Computed values

r²SCAN+rVV10 gives ordered Mg$_{0.2}$Cd$_{0.8}$Te(100) (I$\bar{4}$m2) a surface energy of 0.39 J m-2.